r²SCAN run on W-doped Cu Σ5 (210)[001] symmetric tilt grain boundary (fcc), 1 solute atom per 0.86 nm² (remark: not checked against measurements) finished: E_seg^FS (substitutional site in bulk Cu → as-cleaved surface site, negative = bound) = 1.28 eV